| compound | symmetry | method | hole mass (harmonic mean over directions) [m_e] | shear modulus (Hill average) [GPa] | Young's modulus (Hill average) [GPa] | highest zone-centre vibration of the computed cell [cm⁻¹] | energy of mixing from SrCl2 and BaCl2 in the Fm-3m structure [meV/atom] | Poisson's ratio (Hill average) |
|---|---|---|---|---|---|---|---|---|
| BaSr3Cl8 | Pm-3m | PBEsol | 1.041 | 14.10 | 37.53 | 207.7 | 5.461 | 0.331 |